| Formula | Space group | System | Functional | Remark | Result |
|---|---|---|---|---|---|
| InP | - | interstitial calcium diffusion, zinc-blende, charge state +2 | CCSD(T) embedded in RPA+ | The region's orbitals weren't clearly set apart from the rest in both structures, so the two regions may not be alike | barrier to long-range migration in 3D 1.35 eV |
| SiC | - | B migration by the vacancy mechanism, 4H, on C's site, paired with a vacancy of C, charge +1 | HSE06 | this method missed its lab check | E_mig (within the (0 0 1) plane) 5.26 eV |
| SnO2 | P42/mnm | W migration by the vacancy mechanism, rutile, on Sn's site, paired with a vacancy of Sn, charge -2 | HSE06 | - | energy barrier for migration along [0 0 1] 3.98 eV; energy of the highest saddle point for an impurity jump 3.56 eV |
| Y3Al5O12 | Ia-3d | Cu migration by the interstitial mechanism, garnet, charge +2, unpaired electrons: 1 | HSE06 | - | energy barrier for migration along [1 -1 -1] 0.56 eV |
| GaN | P63mc | interstitial fluorine diffusion, wurtzite, charge state -1 | HSE06 | - | energy barrier for migration along [0 0 1] 2.04 eV |
| Ga2O3 | - | V_O migration, β-phase, charge state +2 | r²SCAN | not checked against measurements | energy barrier of the shortest elementary jump (2.61 Å) 1.64 eV |
| LaAlO3 | - | B migration by the interstitial mechanism, rhombohedral, charge +3 | RPA+ on HSE06's orbitals | this method missed its lab check | E_mig (within the (0 0 1) plane) 1.66 eV |
| GeO2 | - | Li migration by the interstitial mechanism, α-quartz, charge +1 | HSE06 | this method missed its lab check | migration energy barrier in the [0 0 1] direction 0.19 eV |
| trigonal Te | P3121 | Te migration by the vacancy mechanism, path: the easiest | r²SCAN+rVV10 on a learned potential's paths | - | E_m 0.23 eV |
| YF3 | Pnma | Cr migration by the interstitial mechanism, orthorhombic, charge +3, unpaired electrons: 3 | r²SCAN | The lowest form's or the saddle's largest moves, in the smaller cell and then in HSE06, add up to over 0.8 Å, so HSE06's value is less sure | energy barrier for migration along [0 1 0] 2.53 eV; upper-bound estimate of the three-dimensional migration energy barrier 2.86 eV |
| Si2N2O | - | interstitial cobalt diffusion, orthorhombic, charge state 0, unpaired electrons: 1 | RPA+ on r²SCAN's orbitals | this method missed its lab check | migration energy barrier in the [0 0 1] direction 0.55 eV |
| BAs | F-43m | He migration by the interstitial mechanism, zinc-blende, charge 0 | r²SCAN | - | E_mig for 3D diffusion 1.27 eV |
| HfZrO4 | Pc | interstitial chromium diffusion, ordered ferroelectric, charge state 0, unpaired electrons: 2 | r²SCAN | If the spin changes on the way, to 4 unpaired electrons, the barrier in r2SCAN could be as low as 1.94 eV; If the spin changes on the way, to 4 unpaired electrons, the barrier in HSE06 could be as low as 1.79 eV | energy barrier for migration along [1 0 0] 2.47 eV; (0 1 0) in-plane migration barrier (upper bound) 2.57 eV; upper-bound estimate of the three-dimensional migration energy barrier 3.56 eV |
| TiO2 | - | chlorine–vacancy pair moving on the oxygen sublattice, anatase, charge state +3 | CCSD(T) embedded in RPA+ | The r2SCAN search in 96 sites also met a path whose top is at only about 1.5 eV; this method missed its lab check | barrier to long-range migration in 3D 1.81 eV |
| Si | Fd-3m | interstitial chromium diffusion, diamond-cubic, charge state +1, unpaired electrons: 5 | HSE06 | - | E_mig for 3D diffusion 0.75 eV |
| BN | F-43m | interstitial chromium diffusion, zinc-blende, charge state 0 | HSE06 | At the highest saddle the closed shell isn't the lowest electronic state | E_mig for 3D diffusion 4.14 eV |
| Zr2TiN | Immm | V_N migration, path: the easiest | r²SCAN on a learned potential's paths | - | E_m 2.51 eV |
| ZnTe | F-43m | gallium–vacancy pair moving on the zinc sublattice, zinc-blende, charge state -1 | r²SCAN | - | E_mig for 3D diffusion 1.64 eV; energy of the highest saddle point for an impurity jump 1.64 eV |
| alpha-GeSe | Pnma | Ge migration by the vacancy mechanism, charge: 2, path: the easiest | HSE06 on a learned potential's paths | - | E_m 0.90 eV |
| Ca2Hf7O16 | R-3 | interstitial calcium diffusion, ion charge: 2, path: the easiest | HSE06 on a learned potential's paths | - | E_m 1.52 eV |
| C | - | Na migration by the interstitial mechanism, diamond-cubic, charge +1 | HSE06 | - | barrier to long-range migration in 3D 2.10 eV |
| Mg2CdTeSe2 | Cmc21 | V_Mg migration, ion charge: 2, path: the easiest | r²SCAN+rVV10 on a learned potential's paths | - | E_m 0.74 eV |
| Mo | Im-3m | interstitial fluorine diffusion, bcc | r²SCAN | - | E_mig for 3D diffusion 0.23 eV |
| ZnO | - | gallium–vacancy pair moving on the zinc sublattice, wurtzite, charge state -1 | CCSD(T) embedded in RPA+ | this method missed its lab check | E_mig (within the (0 0 1) plane) 1.59 eV |